Simulation summary

r2SCAN meta-GGA predicts that low-temperature La2WO6 has a mass density of 7.40 g/cc, an energy relative to competing phases of 7 meV atom⁻¹ and a cohesive energy of 6.92 eV atom⁻¹.
r2SCAN meta-GGA predicts that Y3PbC (Pm-3m) has a mass density of 6.82 g/cc, an energy relative to competing phases of -26 meV atom⁻¹, a cohesive energy of 5.28 eV atom⁻¹ and a total density of states (TDOS) at EF of 0.45 per eV per atom.
r2SCAN+U+rVV10 gives Ni7(PO4)6 (P-1) a mass density of 4.19 g/cc, an energy relative to competing phases of 88 meV atom⁻¹ and a total density of states (TDOS) at EF of 0.24 per eV per atom.
r2SCAN meta-GGA predicts that Ba2LaRuO6 (C2/m) has a mass density of 6.47 g/cc, an energy relative to competing phases of -32 meV atom⁻¹ and a cohesive energy of 5.78 eV atom⁻¹.
r2SCAN meta-GGA gives LiSc2O3 (Cmmm) a mass density of 3.94 g/cc, an energy relative to competing phases of 26 meV atom⁻¹, a cohesive energy of 6.24 eV atom⁻¹ and a total density of states (TDOS) at EF of 0.21 per eV per atom.
r2SCAN meta-GGA predicts that ErPdGa2 (Cmcm) has a mass density of 9.57 g/cc, an energy relative to competing phases of -35 meV atom⁻¹ and a total density of states (TDOS) at EF of 0.36 per eV per atom.
r2SCAN meta-GGA predicts that HfZr2Rh3 (P-3m1) has a mass density of 10.58 g/cc, an energy relative to competing phases of 92 meV atom⁻¹, a cohesive energy of 6.50 eV atom⁻¹ and a total density of states (TDOS) at EF of 0.91 per eV per atom.
r2SCAN meta-GGA predicts that NbVCr (Imma) has a mass density of 7.51 g/cc, an energy relative to competing phases of 23 meV atom⁻¹, a cohesive energy of 4.87 eV atom⁻¹ and a total density of states (TDOS) at EF of 0.45 per eV per atom.
r2SCAN meta-GGA gives LiMgAlH6 (R3) a mass density of 1.28 g/cc, an energy relative to competing phases of 29 meV atom⁻¹ and a cohesive energy of 2.54 eV atom⁻¹.
r2SCAN meta-GGA predicts that cation-ordered wurtzite Zn3WN4 has a mass density of 7.43 g/cc, an energy relative to competing phases of -188 meV atom⁻¹ and a cohesive energy of 4.36 eV atom⁻¹.
r2SCAN+rVV10 gives CdSnSb2 (I-42d) a mass density of 5.73 g/cc, an energy relative to competing phases of -5 meV atom⁻¹, a cohesive energy of 2.65 eV atom⁻¹ and a total density of states (TDOS) at EF of 0.00 per eV per atom.
r2SCAN meta-GGA gives Ta3Al2C (P4132) a mass density of 11.50 g/cc, an energy relative to competing phases of -3 meV atom⁻¹, a cohesive energy of 6.97 eV atom⁻¹ and a total density of states (TDOS) at EF of 0.28 per eV per atom.